Calculated properties

* gaseous Ni(Me-amd)I, Me-amd: N,N'-dimethylacetamidinate: ωB97M-V//ωB97X-D3(BJ) (remark: the singlet is spin-contaminated, so the true gap may be twice this) spin-state splitting (singlet minus triplet) 37.5 kJ mol⁻¹
* gaseous Ni(SiHCl2)(dmap), dmap: 1-dimethylamino-2-propoxide: PBE0-D3(BJ)//ωB97X-D3(BJ) (remark: a ground state's spin is unsure) spin-state splitting (singlet minus triplet) 19.0 kJ mol⁻¹